Calculated properties

tantalum silicide Ta2Si in I4/mcm, (100) surface plane, slab thickness = 15.3 Å
functional: PET-OMAD-S (machine-learned potential)
surface energy per unit area: 3.2 J m⁻²

AcClO (100) in P4/nmm, slab thickness = 4.2 Å
functional: DFT-HSE06
surface energy per unit area: 0.5 J m⁻²

platinum silver oxide PtAgO2 in P2/m, (001) surface plane, slab thickness = 8.4 Å
functional: MACE-MPA-0 (machine-learned potential)
surface energy per unit area: 0.3 J m⁻²

TiPd2 intermetallic in I4/mmm, (001) surface plane, slab thickness = 8.6 Å
functional: optB88-vdW
remark: doubtful: it includes the strain energy of another functional's geometry
surface energy per unit area: 1.8 J m⁻²

gold indium antimonide Au3InSb2 in I4/mmm, (100) surface plane, slab thickness = 7.9 Å
functional: DFT-r2SCAN
surface energy per unit area: 0.7 J m⁻²

tungsten nickel boride W2NiB2 in Immm, (010) surface plane, slab thickness = 4.5 Å
functional: DFT-PBEsol
surface energy per unit area: 3.3 J m⁻²

YIrBi intermetallic in P-62m, (10-10) surface plane, slab thickness = 6.6 Å
functional: DFT-PBEsol
surface energy per unit area: 1.2 J m⁻²

copper oxide Cu2O in P43212, (101) surface plane, slab thickness = 10.5 Å
functional: DFT-r2SCAN
remark: doubtful: the cells may differ in a second way, such as a distortion that only some of them made, so their differences needn't come from the stated change
surface energy per unit area: 0.3 J m⁻²

yttrium cobalt telluride Y3CoTe in P21/m, (110) surface plane, slab thickness = 3.5 Å
functional: DFT (LDA)
remark: doubtful: it includes the strain energy of another functional's geometry
surface energy per unit area: 1.2 J m⁻²

hafnium nickel zinc nitride Hf2NiZnN in P4/nmm, (100) surface plane, slab thickness = 6.8 Å
functional: DFT-HSE06
remark: doubtful: it includes the strain energy of another functional's geometry
surface energy per unit area: 1.8 J m⁻²

MnFe2Ni3 in Amm2, (010) surface, 5.2 Å film
functional: DFT-PBEsol
surface energy per unit area: 2.6 J m⁻²

hafnium aluminum arsenide Hf6AlAs2 in P-62m, (10-10) surface plane, slab thickness = 6.3 Å
functional: DFT-PBEsol
surface energy per unit area: 1.9 J m⁻²

CoNiAl6 intermetallic in R3m, (11-20) surface plane, slab thickness = 5.5 Å
functional: EAM (force field)
surface energy per unit area: 1.2 J m⁻²

Cu2SSe2Si (100) in Cmc21, slab thickness = 11.4 Å
functional: DFT-HSE06
surface energy per unit area: 0.1 J m⁻²

ScV4Ru5 intermetallic in P4/mmm, (101) surface plane, slab thickness = 11.8 Å
functional: PET-OMAD-S (machine-learned potential)
surface energy per unit area: 2.7 J m⁻²

ordered Cd0.5Zn0.5S (010) in Pmc21, slab thickness = 13.8 Å
functional: DFT-r2SCAN
surface energy per unit area: 0.5 J m⁻²